DFT results

compound, case, method, r_min(Ta–Mo) measured from the solute [Å], Bader charge of the Ta solute [e], volume of the Voronoi polyhedron around the Ta solute [Å³]
Ta at the Σ3 (112)[1-10] symmetric tilt grain boundary in bcc Mo, "most stable site, one solute atom per 0.73 nm²", r2SCAN meta-GGA, 2.76, 0.61, 16.5